Simulation summary

- ScZrPSe in R3m, (11-20) surface, 9.2 Å film: r²SCAN+rVV10 workfunction 3.51 eV
- arsenopyrite-type IrN2, (001) surface plane, 9.3 Å film: HSE calculated bandgap 0.00 eV